DFT results

## Ti2NbC3 (P-3m1)
DFT-PBEsol results
phonon-limited in-plane resistivity ρab at 300 K: 19.60 μΩ-cm
e-ph resistivity at 300 K (I ∥ c): 15.76 μΩ-cm
λ: 0.471
electronic mean free path ℓ at 300 K: 7.296 nm

## W7Ti (P-4m2)
DFT-PBEsol results
phonon-limited in-plane resistivity ρab at 300 K: 31.33 μΩ-cm
e-ph resistivity at 300 K (I ∥ c): 35.89 μΩ-cm
λ: 0.479
electronic mean free path ℓ at 300 K: 5.162 nm

## ZrTaC2 (P-4m2)
DFT-r2SCAN results
phonon-limited in-plane resistivity ρab at 300 K: 17.47 μΩ-cm
e-ph resistivity at 300 K (I ∥ c): 18.59 μΩ-cm
λ: 0.390
electronic mean free path ℓ at 300 K: 8.646 nm

## gamma-VH2 (Fm-3m), -1% biaxial strain in the (001) plane
DFT-PBEsol results
phonon-limited in-plane resistivity ρab at 300 K: 12.16 μΩ-cm
e-ph resistivity at 300 K (I ∥ c): 10.96 μΩ-cm
λ: 0.308
electronic mean free path ℓ at 300 K: 6.102 nm

## NbHfC2 (P4/mmm), m/n superlattice, m = 1, n = 1
DFT-r2SCAN results
phonon-limited in-plane resistivity ρab at 300 K: 28.07 μΩ-cm
e-ph resistivity at 300 K (I ∥ c): 17.09 μΩ-cm
λ: 0.751
electronic mean free path ℓ at 300 K: 5.025 nm

## Al4Co (I4/m)
DFT-PBEsol results
phonon-limited in-plane resistivity ρab at 300 K: 20.45 μΩ-cm
e-ph resistivity at 300 K (I ∥ c): 9.742 μΩ-cm
λ: 0.324
electronic mean free path ℓ at 300 K: 9.358 nm

## TiWC2 (P-6m2), with the lattice vectors of WMoC2
DFT-PBEsol results
phonon-limited in-plane resistivity ρab at 300 K: 54.34 μΩ-cm
e-ph resistivity at 300 K (I ∥ c): 84.35 μΩ-cm
λ: 0.989
electronic mean free path ℓ at 300 K: 1.801 nm

## ZnNaGe (P4/nmm), with the lattice vectors of NaAlGe
DFT-PBEsol results
phonon-limited in-plane resistivity ρab at 300 K: 25.40 μΩ-cm
e-ph resistivity at 300 K (I ∥ c): 103.6 μΩ-cm
λ: 0.784
electronic mean free path ℓ at 300 K: 5.580 nm

## PtIr (P-6m2)
DFT-PBEsol results
remark: doubtful
phonon-limited in-plane resistivity ρab at 300 K: 18.70 μΩ-cm

## TaHfCN (P3m1), with the lattice vectors of HfZrCN
DFT-PBEsol results
phonon-limited in-plane resistivity ρab at 300 K: 48.58 μΩ-cm
e-ph resistivity at 300 K (I ∥ c): 21.03 μΩ-cm
λ: 0.412
electronic mean free path ℓ at 300 K: 8.211 nm

## hcp hafnium (P6_3/mmc)
DFT-PBEsol results
phonon-limited in-plane resistivity ρab at 300 K: 30.61 μΩ-cm
e-ph resistivity at 300 K (I ∥ c): 27.96 μΩ-cm
λ: 0.412
electronic mean free path ℓ at 300 K: 5.076 nm
experiment: resistivity 32 μΩ cm (hexagonal, single crystal, in the basal plane, 273 K), resistivity 32.7 μΩ cm (hexagonal, single crystal, along c, 273 K), electron–phonon coupling constant 0.34 (by McMillan's formula, from Tc and Debye temperature, mu* = 0.13)

## Ti3W3Al2 (R32)
DFT-PBEsol results
remark: doubtful
phonon-limited in-plane resistivity ρab at 300 K: 160.3 μΩ-cm
e-ph resistivity at 300 K (I ∥ c): 171.9 μΩ-cm
λ: 1.169
electronic mean free path ℓ at 300 K: 1.026 nm

## lanthanum hexaboride (LaB6) (Pm-3m), [001] axis strained uniaxially by +1%
DFT-PBEsol results
phonon-limited in-plane resistivity ρab at 300 K: 7.324 μΩ-cm
e-ph resistivity at 300 K (I ∥ c): 7.321 μΩ-cm
λ: 0.218
electronic mean free path ℓ at 300 K: 22.91 nm
experiment: unstrained LaB6 (CaB6 type, Pm-3m): resistivity 15 μΩ cm; unstrained LaB6 (Pm-3m): resistivity 15 μΩ cm (300 K), electron–phonon coupling constant 0.33 (by McMillan's formula, from superconducting transition temperature)

## rock-salt TiN (Fm-3m), +2% uniaxial strain along [111]
DFT-PBEsol results
phonon-limited in-plane resistivity ρab at 300 K: 14.71 μΩ-cm
e-ph resistivity at 300 K (I ∥ c): 15.59 μΩ-cm
λ: 0.689
electronic mean free path ℓ at 300 K: 4.145 nm
experiment: unstrained TiN (Fm-3m): resistivity 25 μΩ cm (bulk); unstrained TiN (rock-salt, Fm-3m): resistivity 25 μΩ cm

## LiCu2P2 (I4/mmm)
DFT-PBEsol results
phonon-limited in-plane resistivity ρab at 300 K: 10.73 μΩ-cm
e-ph resistivity at 300 K (I ∥ c): 8.269 μΩ-cm
λ: 0.209
electronic mean free path ℓ at 300 K: 17.88 nm

## D022 tantalum trialuminide
DFT-r2SCAN results
remark: doubtful
phonon-limited in-plane resistivity ρab at 300 K: 22.66 μΩ-cm
e-ph resistivity at 300 K (I ∥ c): 23.73 μΩ-cm
λ: 0.107
electronic mean free path ℓ at 300 K: 34.15 nm
experiment: resistivity 141.9 μΩ cm